DFT results

rev-vdW-DF2 gives CHOH on Cu(111) a shortest adsorbate-to-substrate C–Cu bond distance of 2.02 angstrom, a C–H bond distance in the adsorbate of 1.10 angstrom, a C–O bond distance in the adsorbate of 1.35 angstrom and an O–H bond distance in the adsorbate of 0.99 angstrom.